Simulation summary

crystal, system, theory, remark, thermodynamic threshold (T = 0 K) [eV]
the gas-phase dissociative electron attachment e⁻ + GaCl2(NC4H8) → GaCl(NC4H8) + Cl⁻, ligand: pyrrolidino, r2SCAN-D4//ωB97X-D3(BJ), not checked against measurements, 0.73
gas-phase dissociative ionization e⁻ + CuCp(C2H4) → Cu(C2H4)⁺ + Cp + 2 e⁻, -, ωB97M-V//ωB97X-D3(BJ), not checked against measurements, 9.59